First-principles data

compound  space group  system  method  remark  diffusion activation energy at constant vacancy concentration [eV]
AlOs  Pm-3m  vacancy-mediated cadmium diffusion, substitutional on the Os site, paired with V_Os  RPBE on r²SCAN geometries  the same calculation in r2SCAN missed its lab check; an upper bound  2.61
HfB2  P6/mmm  Zr migration by the vacancy mechanism, on Hf's site, paired with a vacancy of Hf  optB86b-vdW on r²SCAN geometries  the same calculation in r2SCAN missed its lab check; may not be converged with the cell's size  6.53